{"formula": "Ba2Ca7Se3Te6", "sg": "#8", "xc": "rev-vdW-DF2", "remark": "doubtful: it includes the strain energy of another functional's geometry", "mixing energy relative to Ca3SeTe2 and Ba3SeTe2 in the P-3m1 structure [meV/atom]": 39.97}